{"formula": "O(2×1)/Mo(110) with threefold-hollow adsorption at θ_O = 0.5", "case": "surface O atom (bonded to 3 Mo, and to Ta of the adsorbate; 0.4 Å above the adsorbate-free surface's top heavy atom; one of 2 alike) beside reacted Ta(NMe2)5 (split into C8H24N4Ta (on Mo and O) and C2H6N (on Mo)), areal coverage of 0.89 per square nanometer", "xc": "PBEsol ΔSCF on r2SCAN+rVV10 geometries", "remark": "its lab check passed, but had no case like this; other products may be lower", "O 1s core-level binding energy (CLBE, Fermi-level reference, aligned to one measured peak) [eV]": 530.95}
{"formula": "(001) facet of monoclinic-phase ZrO2, fluorinated to 7.5 bridging F per nm²", "xc": "r2SCAN ΔSCF on r2SCAN+rVV10 geometries", "remark": "its lab check passed, but had no case like this", "O 1s core-level binding energy of an interior atom about 5 Å below the surface (relative to vacuum, calibrated against one experimental peak) [eV]": 536.13}
{"formula": "α-cristobalite SiO2(101) slab with single (Q3) silanols at a coverage of 4.9 nm⁻²", "case": "surface O atom (bonded to Si, and to Mo of the adsorbate; 0.3 Å below the adsorbate-free surface's top heavy atom) beside the adsorbed product of the step O-MoCl4* + AlMe3 → O-MoMeCl3* + AlMe2Cl (earlier: MoCl5 binds at O-H and loses Cl as HCl), areal coverage of 0.61 per square nanometer", "xc": "PBEsol ΔSCF on r2SCAN+rVV10 geometries", "remark": "its lab check passed, but had no case like this; the product may have lower forms", "O 1s XPS peak position on a binding-energy scale zeroed at the adsorbate-free surface's vacuum level and calibrated with one measured line [eV]": 538.39, "EB(O 1s) − EB(substrate O 1s) [eV]": 0.45}
{"formula": "β-Si3N4(0001) with 6.0 NH2 and 6.0 NH per nm²", "case": "O atom (bonded to C and Hf; one of 4 alike) of intact adsorbed Hf(OEt)4, coverage 0.67 per nm²", "xc": "r2SCAN ΔSCF on r2SCAN+rVV10 geometries", "remark": "its lab check passed, but had no case like this", "O 1s XPS peak position on a binding-energy scale zeroed at the adsorbate-free surface's vacuum level and calibrated with one measured line [eV]": 535.18}
{"formula": "Ir(111), with a quarter layer of O in fcc hollows (2×2)", "case": "O atom (bonded to H and C, and to Ir of the surface; donating an H bond to O) of intact adsorbed EtOH, coverage 0.98 per nm²", "xc": "PBEsol ΔSCF on r2SCAN+rVV10 geometries", "O 1s core-level binding energy (CLBE, Fermi-level reference, aligned to one measured peak) [eV]": 532.74}
{"formula": "non-crystalline HfO2 carrying 6.7 OH per nm² of surface", "case": "O atom (in CO2; bonded to C; accepting an H bond from O) of reacted CO2 (turned into CHO3 (with OH from the slab, on Hf)), areal coverage of 0.84 per square nanometer", "xc": "r2SCAN ΔSCF on r2SCAN+rVV10 geometries", "remark": "its lab check passed, but had no case like this; one small patch, and a learned potential made the glass; other products may be lower", "O 1s XPS peak position on a binding-energy scale zeroed at the adsorbate-free surface's vacuum level and calibrated with one measured line [eV]": 535.89, "EB(O 1s) − EB(substrate O 1s) [eV]": 1.54, "initial-state O 1s chemical shift referenced to the substrate signal [eV]": 0.03, "O 1s final-state shift vs. the substrate line [eV]": 1.51}
{"formula": "monoclinic HfO2(001) slab confined between the (001) faces of two TaN electrodes", "case": "mean line of the regular O atoms 3 to 5.5 Å from the metal in the monoclinic HfO2(001) in a stack", "xc": "PBEsol ΔSCF on r2SCAN geometries", "remark": "one small model of the interface; the stack has a lower, rebuilt form; the oxide's binding energies are probably too high", "O 1s core-electron binding energy (CEBE) from the Fermi level, with one-line calibration to experiment [eV]": 531.68}
{"formula": "bare C54-phase TiSi2(001)", "case": "O atom (bonded to H and C, and to Ti of the surface) of intact adsorbed EtOH, areal coverage of 0.64 per square nanometer", "xc": "RPBE ΔSCF on r2SCAN+rVV10 geometries", "remark": "its lab check passed, but had no case like this; the thin slab distorts; the surface is metastable, as it has a lower form", "O 1s core-level binding energy (CLBE, Fermi-level reference, aligned to one measured peak) [eV]": 534.04}
{"formula": "gaseous carbon monoxide (CO)", "case": "O atom (bonded to C), isolated molecule", "xc": "RPBE ΔSCF on r2SCAN+rVV10 geometries", "O 1s core-electron binding energy (CEBE) relative to vacuum after calibration to a single measured line [eV]": 542.55, "EB(O 1s) − EB(O 1s of O bonded to 2 H in gas-phase H2O) [eV]": 2.65}
{"formula": "bare TiN (100) substrate", "case": "O atom (bonded to H and O; donating an H bond to N) of intact adsorbed H2O2, areal coverage of 0.86 per square nanometer", "xc": "PBEsol ΔSCF on r2SCAN+rVV10 geometries", "remark": "its lab check passed, but had no case like this; at best metastable, as a reacted form is lower", "O 1s core-level binding energy (CLBE, Fermi-level reference, aligned to one measured peak) [eV]": 532.18}
{"formula": "clean α-Al2O3(0001) slab", "case": "surface O atom (bonded to H and 3 Al; 0.1 Å below the adsorbate-free surface's top heavy atom) beside reacted H2Se (split into HSe (on Al) and H (on O)), areal coverage of 0.73 per square nanometer", "xc": "HSE06 ΔSCF on r2SCAN+rVV10 geometries", "remark": "its lab check passed, but had no case like this; other products may be lower", "O 1s XPS peak position on a binding-energy scale zeroed at the adsorbate-free surface's vacuum level and calibrated with one measured line [eV]": 537.72, "EB(O 1s) − EB(substrate O 1s) [eV]": 2.48}
{"formula": "NiSi(010) (clean surface, Pnma indexing, b = shortest axis)", "case": "O atom (bonded to H and O, and to Si of the surface) of intact adsorbed H2O2, areal coverage of 0.89 per square nanometer", "xc": "RPBE ΔSCF on r2SCAN+rVV10 geometries", "remark": "its lab check passed, but had no case like this; the thin slab distorts; the surface is metastable, as it has a lower form; at best metastable, as a reacted form is lower", "O 1s core-level binding energy (CLBE, Fermi-level reference, aligned to one measured peak) [eV]": 533.49}